Compound  Symmetry  System  Functional  Mean atomic volume [Å³/atom]
CoMnN$_2$Zn$_6$  No. 139  -  PET-OMat-S (machine-learned potential)  13.1
W$_3$Zn  No. 223  -  r²SCAN  15.2
InAlP2  P-4m2  +3% biaxial strain in the (001) plane  r²SCAN  23.5
AsGa$_3$Sb$_2$  No. 164  -  GGA-PBEsol  21.6
GeSi$_3$  No. 115  (001) in-plane biaxial strain of +1.5%  PET-OMAD-S (machine-learned potential)  20.9
Mn3AuN  P-4m2  -  HSE  14.0
CrMgO$_6$Te  No. 149  -  mBEEF  10.9
LaN$_2$Sc  No. 65  -  r²SCAN  15.1